- amorphous HfO2 surface bearing 6.7 OH groups per nm², reaction GeH4 → GeH3* + H* (with the H going to the surface's O), 1.19 nm² cell: r²SCAN+rVV10 (remark: one patch of a glass that a learned potential made; other bonds change too) q_Bader of the reacting Hf atom at the transition state 2.68 e, q_Bader of the reacting O atom at the transition state -1.26 e, q_Bader of the reacting Ge atom at the transition state 0.78 e, q_Bader of the reacting H atom at the transition state 0.32 e